{"compound": "bare Co(0001) surface", "system": "surface Co atom (bonded to 9 Co, and to Pt of the adsorbate; 0.1 Å below the adsorbate-free surface's top heavy atom) beside reacted Pt(MeCp)Me3 (split into C7H10Pt (on Co) and 2 × CH3 (on Co)), θ = 1.19 nm⁻²", "method": "r2SCAN+rVV10", "remark": "other products may be lower", "shortest Co-Co bond distance [Å]": 2.33, "longest Co–Co bond [Å]": 2.53, "Co(surface)-Pt(adsorbate) bond distance [Å]": 2.36}
{"compound": "Al(dmap)Cl2 adsorbed on Al-terminated θ-CuAl2(001)", "system": "dmap: 1-dimethylamino-2-propoxide", "method": "rev-vdW-DF2", "ΔZPE_ads [eV]": 0.01, "net QTAIM charge on the adsorbate [e]": -0.94, "adsorbate-induced work function change, one adsorbate per 1.83 nm² [eV]": -0.66, "ω_max of the adsorbate (harmonic) [cm⁻¹]": 3065}
{"compound": "gas-phase dissociative ionization e⁻ + Mo(EtCp)(CO)2 → Mo(EtCp)(CO) + CO⁺ + 2 e⁻", "method": "ωB97M-V//ωB97X-D3(BJ)", "remark": "not checked against measurements", "thermochemical reaction threshold ΔE(0 K) [eV]": 16.16}
{"compound": "an interstitial O2 molecule in amorphous Ga-Zn oxide (Ga:Zn = 1:2)", "system": "at a site beside a void where it rests at charge 0 as a triplet O2 molecule, with O bonded to no metal, and O bonded to no metal", "method": "HSE06 (relaxed in HSE06)", "remark": "a learned potential made the glass; not checked against measurements, and a related check on crystals missed; one site in one model", "E_CBM - E(0/2−) [eV]": 0.77, "E_CBM - E(0/−) [eV]": 0.70, "E_CBM - E(−/2−) [eV]": 0.83}
{"compound": "TiO2 crystallized in the anatase phase", "system": "(001)-oriented film under +1% biaxial strain, space group I41/amd, axes of the ideal anatase cell with a ≤ b, single domain, 0 K, constant strain", "method": "GGA-PBEsol", "remark": "the same calculation in r2SCAN+rVV10 missed its lab check", "isotropic average of the static dielectric tensor": 66.2, "static out-of-plane permittivity": 29.1, "static κ along the a axis": 84.7, "static dielectric constant along b": 84.7, "zero-frequency relative permittivity for E ∥ c": 29.1}
{"compound": "the aqueous cleavage of the Si-N bond of SiCl(OH)2-NHSiH3 (a cluster model of nitride with leftover Cl) by OH⁻", "system": "3 further explicit waters, etchant at 1 mol/L, associative path", "method": "DLPNO-CCSD(T)/CBS//B3LYP-D4 plus ωB97M-V/SMD solvation", "remark": "this method missed its lab check; the change with temperature is unreliable; a lower path may exist; ωB97M-V's Si-N barriers are far below those from measured etch rates", "log10 of the per-bond transition state theory rate in s⁻¹ at 80 °C in 1 M etchant": 1.1}
{"compound": "amorphous oxide with a metal composition of In:Ga:Zn = 1:3:2", "system": "Ga atom (bonded to 5 O; to 4 O without the defect; 3.29 Å from the defect) at an O vacancy (charge +2; the missing O was bonded to 1 In, 1 Ga and 1 Zn; nearest metals In at 2.4 Å, Zn at 2.4 Å, Ga at 3.2 Å, Ga at 3.3 Å and In at 3.4 Å)", "method": "HSE06 on r2SCAN geometries", "remark": "such values missed their lab check; a learned potential made the glass; includes a lasting rearrangement of the glass", "quadrupole interaction constant C_Q of the ⁷¹Ga nucleus [MHz]": 12.8}
{"compound": "gaseous Y(vinyl)Cl2", "system": "name: dichloro(vinyl)yttrium", "method": "CCSD(T)//ωB97X-D3(BJ)", "remark": "not checked against measurements", "IP_vert [eV]": 9.92, "IE_ad (rearranged cation structure) [eV]": 8.79, "vertical electron affinity [eV]": 0.81, "adiabatic electron affinity Eea [eV]": 1.13, "first VDE of the corresponding monoanion [eV]": 1.34}